compound; symmetry; case; functional; remark; result
VMg3O4; Pm-3m; -; DFT-HSE06; -; magnetic moment per atom 0.00 μB/atom
Janus SnSSe; -; -; rev-vdW-DF2; doubtful; harmonic mean of the directional hole effective masses 0.792 m0
Si3As4; P31c; (0001) biaxial strain, ε = -2.4%; HSE03; doubtful: the step to a band edge, which was taken from another method's bands, may not hold here; calculated energy gap 0.58 eV
BeSnCTe; I212121; at 1.5 GPa; TPSS; doubtful; D(E) averaged from about 0.2 eV below to about 0.2 eV above EF 0.141 states/eV per atom
Ca2N (dicalcium nitride); R-3m; -; PBE+D3(BJ); -; E_form -0.81 eV per atom
GeSc2Se2Te2; I-4m2; +1.6% biaxial strain in the (001) plane; DFT-r2SCAN; -; calculated energy gap 0.49 eV
VSe2 (vanadium diselenide); -; nanosheet, biaxial in-plane strain ε = +1%; DFT-PBEsol; -; CBM depth below vacuum 5.47 eV
Au4In7Sb; Amm2; -3% uniaxial strain along [010]; DFT-PBEsol; -; "longest Sb bond length in the first coordination shell 2.864 Å; avg. transverse strain εT 1.079 %"
Mo4SSe6Te; Pm; -; DFT (LDA); -; volume 19.8 A^3/atom
GeSi5; P3m1; (0001) biaxial strain, ε∥ = +2.25%, ε⊥ = 0; GFN1-xTB (tight binding); -; "elastic strain energy 12.94 meV atom⁻¹; mean in-plane stress σ∥ (positive = tensile) 3.826 GPa"
MoVNbSc; Pm; -; DFT-PBE; -; E_form 0.15 eV per atom
Mo3ReS8; P-6m2; -; DFT-PBE; doubtful: it includes the strain energy of another functional's geometry; E_form -0.77 eV per atom